Calculated properties

1. wurtzite gallium(III) nitride, complex formed by a substitutional boron impurity at the gallium site and a substitutional scandium impurity at the gallium site, charge +1, spin 1/2, about Cs symmetry, nucleus: Ga with 4 N at 1.92 to 2.03 Å, 5.22 Å from the atom with the most spin, mean of 2 alike: PBEsol on HSE06 geometries (remark: the isotropic part lacks core polarization) gallium-69 contact hyperfine constant -11.7 MHz, axial hyperfine coupling constant b of ⁶⁹Ga (with A∥ = a + 2b) 0.98 MHz